DFT results

r2SCAN+rVV10 gives pyridine adsorbed on diamond(100)-(2×1), with one H on each dimer atom (coverage 0.99 per nm², intact) a shortest nonbonded distance from adsorbate N to surface H of 2.74 Å. r2SCAN+rVV10 predicts that SiMe2(NMe2)2 adsorbed on α-cristobalite SiO2(101) with 4.9 Si-CH3 per nm² (molecular adsorbate, areal density 0.61 nm⁻²) has a shortest nonbonded distance from adsorbate N to surface H of 2.47 Å and a largest change in Si-N bond length on adsorption of 0.012 Å. r2SCAN+rVV10 gives N2 adsorbed on Si(100)-(2×1), with one NH2 and one H on each dimer, and every NH2 on the same side of the row (coverage 0.85 per nm², intact) a shortest nonbonded distance from adsorbate N to surface H of 2.50 Å and a largest change in N-N bond length on adsorption of 0.000 Å.